First-principles data

SevenNet-0 (machine-learned potential) gives La4YSi2O12 in Cm (remark: doubtful: the cell and its end members may not have kept one structure) an energy of mixing ΔE_mix (reference states: Y5Si2O12 and La5Si2O12, both in space group C2/m) of 3.842 meV atom⁻¹.